With hybrid DFT (HSE06), we obtain for B on Al's site next to Si on Al's site in wurtzite AlN (P63mc) (charge 0, spin 1/2, about C1 symmetry, nucleus: Al with 4 N at 1.89 to 1.94 Å, 3.09 Å from the atom with the most spin) (remark: the isotropic part lacks core polarization) an isotropic ²⁷Al hyperfine coupling a of 29.3 MHz and an axial ²⁷Al hyperfine coupling b (A∥ = a + 2b) of 1.82 MHz.